Calculated properties

## Co₄B₆O₁₃ (space group I4̄3m)
PBEsol results
remark: not the ground state
theoretical maximum bandgap in the neighbourhood of the Fermi energy: 0.298 eV
theoretical gap between the highest occupied and lowest unoccupied levels: 0.298 eV